Calculated properties

* NbSi6Ti2 in C222, Bi dopant on a Si site (14-fold site), substituted fraction x = 1/24: HSEsol N(E) within ~0.4 eV of EF 0.234 states/eV per atom
* Al8Rh2Ti in Immm, Ag dopant on a Rh site, substituted fraction x = 1/6: MS-PBEl N(E) within ~0.4 eV of EF 0.281 states/eV per atom
* Pt3Al in Pm-3m, Au substituting for Pt, 1 in 24: HSE06 N(E) within ~0.4 eV of EF 0.472 states/eV per atom
* YScAsSe in R3m, neutral Se vacancy, 52-atom cell: optB86b-vdW N(E) within ~0.4 eV of EF 0.506 states/eV per atom
* TiFe2Ga in Fm-3m, neutral Fe vacancy, 32-atom cell: PBEsol N(E) within ~0.4 eV of EF 0.928 states/eV per atom, spin polarization P close to the Fermi level -44.78 %, maximum site-projected spin moment 1.595 Bohr magnetons
* Hf3Si2 in P4/mbm: vdW-DF-cx N(E) within ~0.4 eV of EF 0.664 states/eV per atom
* RhPd8 in I4/mmm: PBEsol N(E) within ~0.4 eV of EF 1.751 states/eV per atom
* AuCu5Ga6Mn6 in P-62m, two widely spaced dopants: HSEsol N(E) within ~0.4 eV of EF 0.330 states/eV per atom, spin polarization P close to the Fermi level -52.46 %, net spin magnetization integrated over the cell 45.77 Bohr magnetons, maximum site-projected spin moment 4.002 Bohr magnetons
* As2CoCr in Pmn2_1, (100)-oriented surface, slab thickness = 5.2 Å: HSEsol N(E) within ~0.4 eV of EF 0.246 states/eV per atom, spin polarization P close to the Fermi level 42.18 %, maximum site-projected spin moment 3.490 Bohr magnetons
* Te3Ti2 in R-3, neutral Te-on-Ti antisite defect (7-fold site), supercell of 30 atoms: PBEsol N(E) within ~0.4 eV of EF 0.754 states/eV per atom
* AuLa2Rh3 in R-3m, neutral Rh monovacancy, supercell of 24 atoms: r²SCAN+SOC N(E) within ~0.4 eV of EF 0.627 states/eV per atom
* Co7Ge2Si2 in P3m1, neutral O in an interstitial position, supercell of 33 atoms: r²SCAN N(E) within ~0.4 eV of EF 0.763 states/eV per atom, spin polarization P close to the Fermi level -39.74 %, net spin magnetization integrated over the cell 15.61 Bohr magnetons, maximum site-projected spin moment 1.665 Bohr magnetons
* N6VW5 in P-6m2, O dopant on a N site (site 1 of 3), substituted fraction x = 1/24: HSE03 N(E) within ~0.4 eV of EF 0.395 states/eV per atom
* Y4Ni2InSn4 in P-1, neutral Y vacancy (16-fold site), 33-atom cell: r²SCAN+rVV10 N(E) within ~0.4 eV of EF 0.492 states/eV per atom
* AsSb2Sc4Te in P2/m, Ga dopant on a Sc site (next to 2 As, 3 Sb and 1 Te), substituted fraction x = 1/16: HSE06 N(E) within ~0.4 eV of EF 0.197 states/eV per atom
* N6Nb5Zr in R32, neutral N monovacancy, supercell of 48 atoms: r²SCAN N(E) within ~0.4 eV of EF 0.301 states/eV per atom
* Ga4Ir3RuY2 in P-4m2, neutral Ga monovacancy (site 2 of 3), supercell of 30 atoms: LDA N(E) within ~0.4 eV of EF 0.571 states/eV per atom
* L21 AlNbRu2, Ag dopant on an Al site, with 25% silver: HSE06 N(E) within ~0.4 eV of EF 0.416 states/eV per atom
* Ca2RhIn3 in R-3m, neutral In-on-Rh antisite, 24-atom cell: HSEsol N(E) within ~0.4 eV of EF 0.376 states/eV per atom
* Ag5InSn in C2/c: revTPSS N(E) within ~0.4 eV of EF 0.259 states/eV per atom
* Ba2IrLaO6 in R-3, F dopant on an O site, substituted fraction x = 1/18: optB88-vdW N(E) within ~0.4 eV of EF 0.440 states/eV per atom, spin polarization P close to the Fermi level -40.40 %, net spin magnetization integrated over the cell 4.772 Bohr magnetons, maximum site-projected spin moment 0.986 Bohr magnetons
* Cl10K4OW2 in Fmmm, Se dopant on a Cl site (3-fold site), substituted fraction x = 1/20: PBEsol (remark: doubtful: it relaxed to a cell whose proportions differ from the given one's by over 8%) N(E) within ~0.4 eV of EF 0.546 states/eV per atom
* YB in R-3m, Ga substituting for B, 1 in 14: r²SCAN N(E) within ~0.4 eV of EF 0.692 states/eV per atom
* Ni5PZn in P4/mmm: v2-sregTM N(E) within ~0.4 eV of EF 0.948 states/eV per atom